Task: estimate the r2SCAN on r2SCAN+rVV10 geometries result for an Al atom (in C6H19AlN3; bonded to 3 N, and to O of the surface) of reacted Al(NMe2)3 (turned into C6H19AlN3 (with H from the slab, on Al and O)) on amorphous Al2O3 with 7.2 OH groups/nm² (adsorbed at an areal density of 0.90/nm²) (remark: one small patch, and a learned potential made the glass; the surface is metastable, as it has a lower form; other products may be lower).
Answer: Bader effective charge of aluminum in the ground state 2.42 e, final-state Bader charge of Al, including the core-hole charge 2.77 e and Bader electrons gained by the adsorbate upon core-hole creation (overestimates the charge transfer) 0.20

Q: What does r2SCAN give for Si substituting for Al in w-aluminum nitride (charge -1, atom: Al with 4 N at 1.90 to 2.00 Å and 1 Si at 2.45 Å, 2.5 Å from the defect)?
A: The ground-state partial charge on aluminum from Bader analysis is 2.38 e and the shift in the QTAIM atomic charge of Al from its value in the defect-free crystal is -0.02 e.